| Crystal | Symmetry | System | Method | Q_Bader(Cd), q = 0 [e] |
|---|---|---|---|---|
| ordered Mg₀.₅Zn₀.₅Se | No. 115 | Cd_Zn defect, ordered phase of the alloy | r2SCAN+rVV10 | 0.81 |